Pd2Pt2Cu5Au11 (P4/mmm) by r²SCAN → ΔH$_f$ -0.09 eV atom⁻¹
trigonal GaAl$_7$Sb$_8$ (No. 156) by r²SCAN → ΔH$_f$ -0.26 eV atom⁻¹